DFT results

Crystal & System & Theory & Remark & Result \\
\hline
Si–Re pair (neutral atoms, isolated) & lowest electronic state found, classical scattering, repulsive part of the potential, Si projectile on a stationary Re target, lab-frame energy & scalar-relativistic r²SCAN & not checked against measurements & nuclear stopping cross section (at 115 eV) 103 eV Å²; nuclear stopping cross section (at 345 eV) 190 eV Å²; nuclear stopping cross section (at 1151 eV) 331 eV Å²; nuclear stopping cross section (at 3452 eV) 505 eV Å² \\
Sb–Bi pair (neutral atoms, isolated) & lowest electronic state found, classical scattering, repulsive part of the potential, Bi projectile on a stationary Sb target, lab-frame energy & scalar-relativistic r²SCAN & not checked against measurements & nuclear stopping cross section (at 272 eV) 772 eV Å²; nuclear stopping cross section (at 815 eV) 1530 eV Å²; nuclear stopping cross section (at 2716 eV) 2980 eV Å²; nuclear stopping cross section (at 8149 eV) 4960 eV Å² \\
Mg–Si pair (neutral atoms, isolated) & lowest electronic state found, classical scattering, repulsive part of the potential, Si projectile on a stationary Mg target, lab-frame energy & scalar-relativistic r²SCAN & not checked against measurements & nuclear stopping cross section (at 216 eV) 272 eV Å²; nuclear stopping cross section (at 647 eV) 442 eV Å²; nuclear stopping cross section (at 2156 eV) 647 eV Å²; nuclear stopping cross section (at 6467 eV) 764 eV Å² \\
Mn–Co pair (neutral atoms, isolated) & lowest electronic state found, classical scattering, repulsive part of the potential, Mn projectile on a stationary Co target, lab-frame energy & scalar-relativistic r²SCAN & not checked against measurements & nuclear stopping cross section (at 193 eV) 283 eV Å²; nuclear stopping cross section (at 580 eV) 537 eV Å²; nuclear stopping cross section (at 1932 eV) 983 eV Å²; nuclear stopping cross section (at 5797 eV) 1570 eV Å² \\
Mn–W pair (neutral atoms, isolated) & lowest electronic state found, classical scattering, repulsive part of the potential, Mn projectile on a stationary W target, lab-frame energy & scalar-relativistic r²SCAN & not checked against measurements & nuclear stopping cross section (at 130 eV) 175 eV Å²; nuclear stopping cross section (at 390 eV) 353 eV Å²; nuclear stopping cross section (at 1299 eV) 698 eV Å²; nuclear stopping cross section (at 3897 eV) 1160 eV Å² \\
an isolated pair of neutral Mg and Cl atoms & lowest electronic state found, classical scattering by the repulsive part of the potential, Cl striking Mg at rest, by laboratory energy & scalar-relativistic r²SCAN & not checked against measurements & nuclear stopping cross section (at 246 eV) 340 eV Å²; nuclear stopping cross section (at 738 eV) 529 eV Å²; nuclear stopping cross section (at 2459 eV) 814 eV Å²; nuclear stopping cross section (at 7376 eV) 979 eV Å² \\
Al–Hg pair (neutral atoms, isolated) & lowest electronic state found, classical scattering, repulsive part of the potential, Hg projectile on a stationary Al target, lab-frame energy & scalar-relativistic r²SCAN & not checked against measurements & nuclear stopping cross section (at 843 eV) 721 eV Å²; nuclear stopping cross section (at 2530 eV) 1330 eV Å²; nuclear stopping cross section (at 8434 eV) 2290 eV Å²; nuclear stopping cross section (at 25303 eV) 3450 eV Å² \\
Mn–Sb pair (neutral atoms, isolated) & lowest electronic state found, classical scattering, repulsive part of the potential, Sb projectile on a stationary Mn target, lab-frame energy & scalar-relativistic r²SCAN & not checked against measurements & nuclear stopping cross section (at 322 eV) 627 eV Å²; nuclear stopping cross section (at 965 eV) 1160 eV Å²; nuclear stopping cross section (at 3216 eV) 2030 eV Å²; nuclear stopping cross section (at 9649 eV) 3210 eV Å² \\
Mn–I pair (neutral atoms, isolated) & lowest electronic state found, classical scattering, repulsive part of the potential, Mn projectile on a stationary I target, lab-frame energy & scalar-relativistic r²SCAN & not checked against measurements & nuclear stopping cross section (at 143 eV) 278 eV Å²; nuclear stopping cross section (at 430 eV) 517 eV Å²; nuclear stopping cross section (at 1433 eV) 906 eV Å²; nuclear stopping cross section (at 4299 eV) 1430 eV Å² \\
Ge–La pair (neutral atoms, isolated) & lowest electronic state found, classical scattering, repulsive part of the potential, La projectile on a stationary Ge target, lab-frame energy & scalar-relativistic r²SCAN & not checked against measurements & nuclear stopping cross section (at 291 eV) 661 eV Å²; nuclear stopping cross section (at 874 eV) 1220 eV Å²; nuclear stopping cross section (at 2913 eV) 2250 eV Å²; nuclear stopping cross section (at 8738 eV) 3550 eV Å² \\
Ru–Cs pair (neutral atoms, isolated) & lowest electronic state found, classical scattering, repulsive part of the potential, Ru projectile on a stationary Cs target, lab-frame energy & scalar-relativistic r²SCAN & not checked against measurements & nuclear stopping cross section (at 176 eV) 464 eV Å²; nuclear stopping cross section (at 528 eV) 914 eV Å²; nuclear stopping cross section (at 1760 eV) 1710 eV Å²; nuclear stopping cross section (at 5281 eV) 2790 eV Å² \\
Te–Ir pair (neutral atoms, isolated) & lowest electronic state found, classical scattering, repulsive part of the potential, Ir projectile on a stationary Te target, lab-frame energy & scalar-relativistic r²SCAN & not checked against measurements & nuclear stopping cross section (at 251 eV) 682 eV Å²; nuclear stopping cross section (at 752 eV) 1360 eV Å²; nuclear stopping cross section (at 2506 eV) 2630 eV Å²; nuclear stopping cross section (at 7519 eV) 4440 eV Å² \\
Ru–Bi pair (neutral atoms, isolated) & lowest electronic state found, classical scattering, repulsive part of the potential, Ru projectile on a stationary Bi target, lab-frame energy & scalar-relativistic r²SCAN & not checked against measurements & nuclear stopping cross section (at 148 eV) 377 eV Å²; nuclear stopping cross section (at 445 eV) 737 eV Å²; nuclear stopping cross section (at 1484 eV) 1400 eV Å²; nuclear stopping cross section (at 4451 eV) 2360 eV Å² \\
Zn–In pair (neutral atoms, isolated) & lowest electronic state found, classical scattering, repulsive part of the potential, Zn projectile on a stationary In target, lab-frame energy & scalar-relativistic r²SCAN & not checked against measurements & nuclear stopping cross section (at 157 eV) 321 eV Å²; nuclear stopping cross section (at 471 eV) 619 eV Å²; nuclear stopping cross section (at 1569 eV) 1110 eV Å²; nuclear stopping cross section (at 4708 eV) 1780 eV Å² \\
V–Sb pair (neutral atoms, isolated) & lowest electronic state found, classical scattering, repulsive part of the potential, V projectile on a stationary Sb target, lab-frame energy & scalar-relativistic r²SCAN & not checked against measurements & nuclear stopping cross section (at 142 eV) 273 eV Å²; nuclear stopping cross section (at 426 eV) 499 eV Å²; nuclear stopping cross section (at 1418 eV) 857 eV Å²; nuclear stopping cross section (at 4255 eV) 1340 eV Å² \\
Mg–Nb pair (neutral atoms, isolated) & lowest electronic state found, classical scattering, repulsive part of the potential, Nb projectile on a stationary Mg target, lab-frame energy & scalar-relativistic r²SCAN & not checked against measurements & nuclear stopping cross section (at 482 eV) 588 eV Å²; nuclear stopping cross section (at 1447 eV) 980 eV Å²; nuclear stopping cross section (at 4823 eV) 1580 eV Å²; nuclear stopping cross section (at 14468 eV) 2230 eV Å² \\